First-principles data

Calculations on the short-circuited TiN(111)/wz-AlN(0001)/TiN(111) heterostructure with each electrode terminated by its Ti plane (t$_{FE}$ = 8 cation layers, TiN (rock salt) strained to the FE, abrupt interfaces, single domain) with PBEsol with a finer k-mesh on r2SCAN+rVV10 geometries (remark: the same calculation in HSE06 missed its lab check; sensitive to spin) yield an electron barrier (interface that the polarization points away from) of 1.81 eV, an electron barrier (interface that the polarization points toward) of 2.10 eV, a hole barrier (interface that the polarization points away from) of 2.42 eV and a hole barrier (interface that the polarization points toward) of 2.14 eV.
With r²SCAN, we obtain for the (-122) twin interface in monoclinic HfO$_{2}$ a shortest Hf-Hf distance of 3.13 Å, a shortest Hf-O distance of 1.94 Å and a shortest O-O distance of 2.41 Å.
Calculations on gaseous Ir(Me-amd)(cod) (name: (1,5-cyclooctadiene)(N,N'-dimethylacetamidinato)iridium) with ωB97M-V//ωB97X-D3(BJ) (remark: more diffuse functions might bind the anion more; the ion is at best metastable) yield a root-mean-square radius of the extra electron's orbital in the relaxed anion of 2.8 Å.
With rev-vdW-DF2//r2SCAN+rVV10, we obtain for trimethoxy(phenyl)silane adsorbed on bare Cu(111) surface (supercell area of 1.48 nm²) (remark: this method missed its lab check on desorption) a molecular adsorption energy (negative if bound) of -0.85 eV.
Calculations on an isolated neutral S–Sn atom pair (head-on impact, CM-frame energies, lowest electronic state obtained) with scalar-relativistic Hartree-Fock (remark: not checked against measurements) yield a distance of closest approach (at 1000 eV) of 0.573 Å and a distance of closest approach (at 3000 eV) of 0.3867 Å.
With rev-vdW-DF2, we obtain for surface-bound Co(CO)$_{3}$ on silicon-terminated CoSi$_{2}$(111) (remark: some starts fell apart, so it may be short-lived) a net Bader charge on the adsorbate of -0.23 e, a work function change on adsorption (one adsorbate per 1.12 nm²) of 0.14 eV and a highest harmonic wavenumber of the adsorbate of 2028 cm-1.
Calculations on the reaction Ta(CH3)3Cl2(g) + 5 AlI3(g) → Ta(s) + 3 Al(CH3)I2(g) + 2 AlClI2(g) + 5/2 I2(g) with optB88-vdW//rev-vdW-DF2 (remark: this method missed its lab check, putting depositions too far uphill) yield an electronic reaction energy of 3.40 eV, a reaction free energy with each gas at 1 bar (200 °C) of 2.25 eV, a reaction free energy with each gas at 1 bar (300 °C) of 2.02 eV and a reaction free energy with each gas at 1 bar (400 °C) of 1.79 eV.
Calculations on hcp osmium (at the r2SCAN equilibrium geometry) with r2SCAN+SOC yield a ballistic conductance per area (across the (0001) plane) of 1.37 ×10¹⁵ S/m², a ballistic conductance per area (across the (10-10) plane) of 1.07 ×10¹⁵ S/m², a ballistic conductance per area (across the (11-20) plane) of 1.10 ×10¹⁵ S/m² and a ballistic conductance per area (across the (10-11) plane) of 1.28 ×10¹⁵ S/m².
Calculations on gaseous Zn(OH)(acac) (name: (acetylacetonato)(hydroxo)zinc) with B2GP-PLYP-D3(BJ)//ωB97X-D3(BJ) (remark: not checked against measurements) yield a vertical ionization energy of 9.09 eV, an adiabatic ionization energy of 8.64 eV, an adiabatic electron affinity of 0.28 eV and an anion vertical detachment energy of 0.55 eV.
Calculations on a Ga atom (bonded to 4 O; 3.82 Å from the defect) at an O vacancy (charge +2; the missing O was bonded to 3 In and 1 Ga; nearest metals In at 2.2 Å, In at 2.3 Å, In at 2.4 Å, Ga at 2.4 Å and In at 3.1 Å) in non-crystalline In–Ga–Zn oxide with [In]:[Ga]:[Zn] = 4:1:1 with r²SCAN (remark: not checked against measurements; a learned potential made the glass; without the cell's charged background, about 0.2 eV higher per unit of positive charge; with the core hole its sign may differ) yield an initial-state Ga 1s binding-energy shift (relative to its element's mean in the defect-free film) of 0.34 eV and an initial-state Ga 1s binding-energy shift (relative to the same atom without the defect) of 0.45 eV.
Calculations on an O atom (bonded to 1 In, 1 Ga and 1 Zn at 1.85 to 2.05 Å) in amorphous In-Ga-Zn oxide (In:Ga:Zn = 2:1:1) (defect-free, quenched sample 7) with HSE06 on r2SCAN geometries (remark: such values missed their lab check; a learned potential made the glass; the sign means little, as η is near 1) yield a quadrupole coupling C_Q of ¹⁷O of 3.92 MHz.
Calculations on Ge on Te's site in ZnTe [F-43m] with r2SCAN+rVV10 with HSE06 band edges yield a highest stable charge of 1 e and a lowest stable charge of -2 e.
With r2SCAN+rVV10, we obtain for (3-aminopropyl)triethoxysilane adsorbed on amorphous Si3N4 with 4.3 NH2 and 4.3 NH per nm² (0.43 intact molecules per nm²) (remark: one small patch, and a learned potential made the glass; the surface is metastable, as it has a lower form; a bond of the surface opens) a shortest bond from adsorbate N to surface Si of 1.90 Å, a shortest hydrogen bond (N-H···N, from the adsorbate's H to the acceptor) of 1.94 Å, a largest change in C-N bond length on adsorption of 0.036 Å, a largest change in N-H bond length on adsorption of 0.025 Å and a largest change in C-H bond length on adsorption of -0.010 Å.
With r²SCAN, we obtain for C located at the Σ7 (321)[-111] symmetrical tilt grain boundary in body-centred cubic W (1 solute atom per 0.94 nm²) (remark: this method missed its lab check) a segregation energy from an interstitial site in bulk W (negative if bound) (most stable site) of -2.29 eV.
Calculations on Ag_6/θ-TaN(0001):NH (1 ML, on the next N sites) (energetically preferred flat adsorption geometry) with GGA-PBEsol (remark: an idealized termination) yield a shortest Ag-Ag distance within the cluster of 2.66 Å, a shortest distance to a surface H atom of 2.47 Å, a net Bader charge on the cluster of -0.09 e, a net Hirshfeld spin moment on the cluster of 0.0 μB and an adhesion energy against the free cluster frozen in this shape (positive if bound) of 0.76 eV.
Calculations on the gas-phase dissociation Mn(MeCp)(CO)3 → Mn(CO)3 + MeCp with B2GP-PLYP-D3(BJ)//ωB97X-D3(BJ) (remark: not checked against measurements; the double hybrid and the other functionals disagree; spin-contaminated) yield a bond dissociation energy at 0 K of 6.44 eV.